DFT results

mixed-dimer (2×4) reconstruction of clean GaP(001), reaction GaCH3(g) → GaCH3* (adsorption of a growth species), 2.36 nm² cell
functional: ωB97M-V//r2SCAN+rVV10
remark: not checked against measurements; a bond of the slab itself opens
adsorption energy (negative values indicate binding): -1.84 eV

elementary step *CH3CH2C → *CH3CHC + *H over Sc/Si-terminated ScSi(010) (lattice parameters ordered c < a < b)
functional: harmonic transition-state theory on rev-vdW-DF2
remark: this method missed its lab check on barriers
log10(k_rev/s⁻¹) at 300 °C, per site at unit coverages: 5.9

amorphous InGaZnO4 with a low mass density of 4.75 g cm⁻³, In atom (bonded to 5 O; 3.90 Å from the defect) at interstitial H (charge -1; as H on metal; nearest metals Ga at 1.7 Å, In at 2.0 Å, In at 2.4 Å, In at 3.2 Å and Ga at 3.4 Å)
functional: LAK on r2SCAN geometries
remark: such values missed their lab check, which had only other elements; a learned potential made the glass; usually not the lowest form at this charge
indium-115 quadrupolar coupling C_Q: -180 MHz

Ir [Fm-3m], Ti on one Ir site paired with O displaced from the center of a second, vacant Ir site, 108-site supercell
functional: RPBE on rescaled r2SCAN geometries
remark: the same calculation in r2SCAN missed its lab check on indium's pairs in Cu and Ag; may include binding to the vacancy beside O; the interaction reaches far, so further shells and periodic images may matter
binding energy of the lowest-energy configuration found (positive = attractive): 0.778 eV